Simulation summary

[DFT (PBEsol)] CsMgIrCl₆ (P312, trigonal): elastic constant C33 = 26.87 GPa, elastic constant C44 = 6.63 GPa, Poisson's ratio (Hill average) = 0.311, longitudinal speed of sound in a polycrystal = 2.975 km/s, transverse speed of sound in a polycrystal = 1.557 km/s, elastic Debye temperature = 168.0 K
[HSE06 hybrid DFT] MgY3Al2 (P4/mmm): elastic constant C33 = 83.50 GPa, elastic constant C44 = 67.13 GPa, Poisson's ratio (Hill average) = 0.217, longitudinal speed of sound in a polycrystal = 5.374 km/s, transverse speed of sound in a polycrystal = 3.230 km/s, elastic Debye temperature = 366.0 K
[DFT (PBEsol)] Au₂AlInO₄ (R-3m, rhombohedral): elastic constant C33 = 427.8 GPa, elastic constant C44 = 24.15 GPa, Poisson's ratio (Hill average) = 0.366, longitudinal speed of sound in a polycrystal = 4.745 km/s, transverse speed of sound in a polycrystal = 2.179 km/s, elastic Debye temperature = 312.9 K
[DFT (PBEsol)] LaPd₆Pb (P4/mmm, tetragonal): elastic constant C33 = 197.1 GPa, elastic constant C44 = 64.01 GPa, Poisson's ratio (Hill average) = 0.338, longitudinal speed of sound in a polycrystal = 4.219 km/s, transverse speed of sound in a polycrystal = 2.086 km/s, elastic Debye temperature = 270.0 K
[r2SCAN meta-GGA] Hf2NiAl3 (R-3m): elastic constant C33 = 284.9 GPa, elastic constant C44 = 97.03 GPa, Poisson's ratio (Hill average) = 0.214, longitudinal speed of sound in a polycrystal = 5.667 km/s, transverse speed of sound in a polycrystal = 3.420 km/s, elastic Debye temperature = 445.9 K
[DFT (PBEsol)] Nb4Ag (I4/m), on the lattice of Mo4Ag: elastic constant C33 = 347.1 GPa, elastic constant C44 = 84.64 GPa, Poisson's ratio (Hill average) = 0.369, longitudinal speed of sound in a polycrystal = 5.944 km/s, transverse speed of sound in a polycrystal = 2.712 km/s, elastic Debye temperature = 363.9 K
[DFT (PBEsol)] Ru₄PtGa₅ (P4/mmm, tetragonal): elastic constant C33 = 324.3 GPa, elastic constant C44 = 92.15 GPa, Poisson's ratio (Hill average) = 0.334, longitudinal speed of sound in a polycrystal = 5.338 km/s, transverse speed of sound in a polycrystal = 2.663 km/s, elastic Debye temperature = 372.9 K
[GFN1-xTB (tight binding)] W₅Se₂ (I4/mmm, tetragonal) (remark: doubtful: it relaxed to a cell whose proportions differ from the given one's by over 8%): elastic constant C33 = 96.41 GPa, elastic constant C44 = 4.81 GPa, Poisson's ratio (Hill average) = 0.345
[DFT (PBEsol)] Co4Ga3Pb (R-3m): elastic constant C33 = 142.7 GPa, elastic constant C44 = 39.88 GPa, Poisson's ratio (Hill average) = 0.352, longitudinal speed of sound in a polycrystal = 4.445 km/s, transverse speed of sound in a polycrystal = 2.123 km/s, elastic Debye temperature = 301.5 K
[r2SCAN meta-GGA] SrNiSeO₆ (P312, trigonal), in the SrNiTeO₆ lattice: elastic constant C33 = 115.5 GPa, elastic constant C44 = 38.75 GPa, Poisson's ratio (Hill average) = 0.238, longitudinal speed of sound in a polycrystal = 5.868 km/s, transverse speed of sound in a polycrystal = 3.440 km/s, elastic Debye temperature = 480.2 K
[r2SCAN meta-GGA] Ti₅WRu₄ (P4/mmm, tetragonal): elastic constant C33 = 402.9 GPa, elastic constant C44 = 92.93 GPa, Poisson's ratio (Hill average) = 0.293, longitudinal speed of sound in a polycrystal = 6.251 km/s, transverse speed of sound in a polycrystal = 3.380 km/s, elastic Debye temperature = 458.3 K
[DFT-LDA] RhSBr (P3m1, trigonal): elastic constant C33 = 30.59 GPa, elastic constant C44 = 8.52 GPa, Poisson's ratio (Hill average) = 0.293
[DFT (PBEsol)] LaIrSiP (P4/nmm, tetragonal): elastic constant C33 = 200.3 GPa, elastic constant C44 = 43.26 GPa, Poisson's ratio (Hill average) = 0.265, longitudinal speed of sound in a polycrystal = 4.990 km/s, transverse speed of sound in a polycrystal = 2.823 km/s, elastic Debye temperature = 347.8 K
[vdW-DF] CaH₂S₂ (P-3m1, trigonal), in the SrH₂S₂ lattice: elastic constant C33 = 15.41 GPa, elastic constant C44 = 7.46 GPa, Poisson's ratio (Hill average) = 0.230
[r2SCAN meta-GGA] MgCd2Sn2Te5 (R-3m): elastic constant C33 = 76.19 GPa, elastic constant C44 = 24.54 GPa, Poisson's ratio (Hill average) = 0.293, longitudinal speed of sound in a polycrystal = 3.550 km/s, transverse speed of sound in a polycrystal = 1.919 km/s, elastic Debye temperature = 206.6 K
[DFT (PBEsol)] TlSe-type thallium indium disulfide: elastic constant C33 = 97.92 GPa, elastic constant C44 = 11.28 GPa, Poisson's ratio (Hill average) = 0.299, longitudinal speed of sound in a polycrystal = 2.877 km/s, transverse speed of sound in a polycrystal = 1.539 km/s, elastic Debye temperature = 175.6 K